Calculations on an O atom (bonded to 2 In and 1 Ga; 3.38 Å from the defect) at interstitial H (charge -1; as H on metal; nearest metals In at 1.9 Å, In at 1.9 Å, Ga at 2.8 Å, Ga at 2.8 Å and Zn at 3.2 Å) in a-InGaZnO4 with r2SCAN (remark: not checked against measurements; a learned potential made the glass; usually not the lowest form at this charge; includes a lasting rearrangement of the glass; without the cell's charged background, about 0.2 eV higher per unit of positive charge; with the core hole its sign may differ) yield an O 1s BE shift (initial state only) vs. mean O BE of the defect-free film of 0.25 eV and an initial-state O 1s core-level binding energy shift relative to the same atom in the defect-free structure of -0.17 eV.